formula & case & method & average number of bonds to the surface [per molecule] & mean bond length between adsorbate O and surface Pt [Å] \\
\hline
pristine (111) facet of Pt & ordered monolayer of the phosphonic acid C6H7O3P (R-PO(OH)2 → RPO3* + H2, R = phenyl), 4.28 molecules/nm², 2 per cell & rev-vdW-DF2 & 3 & 2.07 \\